crystal, case, functional, remark, d(Rh–C) at the transition state for the bond being cleaved [angstrom], magnitude of the TS imaginary frequency with the slab atoms held fixed [cm⁻¹], net atomic Bader charges summed over the adsorbate in the transition state [e], ZPE correction to the forward barrier [eV]
elementary step Rh(acac)(CO)₂(ads) → Rh(CO)₂(ads) + acac(ads) on C₂H₅-precovered Rh(111) (5.1 C₂H₅/nm²), "1.57 nm² cell, acac: acetylacetonate", rev-vdW-DF2, "the barrier may be too high, as the path starts above the reactants' lowest state; a lower path may have been missed", 2.79, 90, -0.81, -0.08